[rev-vdW-DF2] Mo4S2Se5Te (P3m1), neutral S-on-Se antisite (site 2 of 5), supercell of 36 atoms: calculated gap between filled and empty levels = 0.125 eV
[DFT-PBEsol] Ba3SrNb2O9 (P-3m1), As substitutional on O (6-fold site), 1 in every 18 substituted: calculated gap between filled and empty levels = 0.000 eV
[mBEEF] A-site-ordered perovskite CaCu3Mn4O12, Fe substitutional on Mn, x_Fe = 12.5% (remark: doubtful: the run may have ended in a false, metastable or unconverged electronic or spin state): calculated gap between filled and empty levels = 0.000 eV
[DFT-HSE06] Ga7P2As4Sb (Cm), neutral Ga-on-As antisite (site 4 of 4), supercell of 42 atoms (remark: doubtful: the run may have ended in a false, metastable or unconverged electronic or spin state): calculated gap between filled and empty levels = 0.000 eV
[SCAN+rVV10] Rb12In11GeAs12 (Cm): calculated gap between filled and empty levels = 0.000 eV
[DFT-HSE06] Ruddlesden-Popper Sr2TiO4, Ag substitutional on Ti, 1 in every 5 substituted: calculated gap between filled and empty levels = 1.754 eV, net spin moment of the cell = 1 μB, largest spin moment on one atom = 0.405 μB
[r2SCAN+D3(BJ)] Cd3ZnSn2O8 (Pm), neutral Sn monovacancy (site 1 of 2), supercell of 28 atoms: calculated gap between filled and empty levels = 0.030 eV
[DFT-HSE06] Ga6P4AsSb (P3m1), Ge substituting for P (site 4 of 4), 1 in 16: calculated gap between filled and empty levels = 0.000 eV
[BEEF-vdW] CoCuF6 (C2/m), Cd substituting for Cu, 1 in 4 (remark: doubtful): calculated gap between filled and empty levels = 0.000 eV
[SOGGA] MgZn2Se2Te (P3m1), Bi substituting for Se (site 4 of 4), 1 in 12: calculated gap between filled and empty levels = 0.000 eV
[DFT-HSE06] RbMgSbBr6 (P312), Te substitutional on Br, x_Te = 16.7%: calculated gap between filled and empty levels = 0.000 eV
[DFT-HSE06] Cu2ZnSnSe4 (I-42m), Pd substitutional on Sn, 1 in every 4 substituted (remark: doubtful: a missing or small moment may come from starting with too little spin, or none): calculated gap between filled and empty levels = 0.000 eV
[DFT-HSE06] ScAsSe (I4/mmm): calculated gap between filled and empty levels = 0.000 eV
[DFT-PBEsol] Sn2Si3C2Ge3 (C2), neutral Si vacancy (site 1 of 2), 30-atom cell: calculated gap between filled and empty levels = 0.000 eV
[DFT (LDA)] InS (Pnnm), Ti substitutional on In, x_Ti = 25%: calculated gap between filled and empty levels = 0.000 eV
[DFT-PBEsol] InGa3Sb4 (R3m), neutral Sb monovacancy (site 8 of 8), supercell of 48 atoms: calculated gap between filled and empty levels = 0.000 eV
[DFT-HSE06] wurtzite InSb, Ir substitutional on In, x_Ir = 5.56%: calculated gap between filled and empty levels = 0.000 eV
[DFT-HSE06] Tl2Po (P3), Sb substitutional on Po (site 1 of 3), x_Sb = 16.7%: calculated gap between filled and empty levels = 0.000 eV
[rev-vdW-DF2] HfPt3S3Se5 (Cm), neutral Pt monovacancy (site 2 of 3), supercell of 24 atoms: calculated gap between filled and empty levels = 0.000 eV
[DFT-HSE06] Cd5ZnSTe5 (Pmm2), neutral Cd interstitial, 24-atom cell: calculated gap between filled and empty levels = 0.000 eV
[DFT-r2SCAN] VSe2, neutral V-on-Se antisite in a sheet, 36-atom cell (remark: doubtful): calculated gap between filled and empty levels = 0.050 eV
[DFT (LDA)] HgZn3SeTe3 (P3m1), Sb substitutional on Te (next to 1 Hg and 3 Zn), 1 in every 12 substituted: calculated gap between filled and empty levels = 0.000 eV
[DFT-HSE06] Na2TiTeO6 (R3), neutral Te vacancy, 40-atom cell: calculated gap between filled and empty levels = 1.840 eV, net spin moment of the cell = 6 μB, largest spin moment on one atom = 0.796 μB
[DFT-r2SCAN] Ga8As7Sb (P3m1), neutral As monovacancy (site 4 of 7), supercell of 48 atoms: calculated gap between filled and empty levels = 0.000 eV